Calculated properties

formula, symmetry, case, functional, remark, result
monoclinic RbGaCr2O8 (rubidium gallium chromium oxide), C2/m, "calcium substituting for rubidium (Ca_Rb), site fraction 1/4", HSE06, -, calculated width of the largest electronic gap close to EF 2.467 eV; calculated HOMO-LUMO gap 0.460 eV; total spin moment ms of the cell 1 μ_B; maximum site-projected spin moment 0.469 μ_B
orthorhombic Y2AuZn7 intermetallic, C222, "aluminum substituting for zinc (Al_Zn) (site 2 of 5), site fraction 1/21", PBEsol, -, density of states N(E) averaged over approximately EF ± 0.4 eV 0.513 states/eV per atom
trigonal PtCuBi2 intermetallic, P-3m1, -, PBEsol, -, cell volume per atom 21.8 Å^3/atom
Y4Ga2O, I4/mmm, -, PBEsol, without LO-TO splitting, highest phonon wavenumber at q = 0 (without LO–TO splitting) 483 cm⁻¹
rhombohedral ZrTi3C3N, R3m, -, PBEsol, -, density of states N(E) averaged over approximately EF ± 0.4 eV 0.206 states/eV per atom
tetragonal Ti2V2Mn intermetallic, I4/mmm, "(101) slab, thickness t = 11.8 Å", MACE-MPA-0 (machine-learned potential), -, γ_surf 2.32 J/m2
trigonal YSc2S3 (yttrium scandium sulfide), P-3m1, -, r2SCAN, -, lattice parameter along the a axis 3.757 Å; c-axis lattice parameter 9.225 Å
SrLa4Ag5 intermetallic, -, "(110) film, thickness ≈ 8 Å, Cd substituted for the outermost Ag", BEEF-vdW, -, density of states N(E) averaged over approximately EF ± 0.2 eV 1.337 states/eV per atom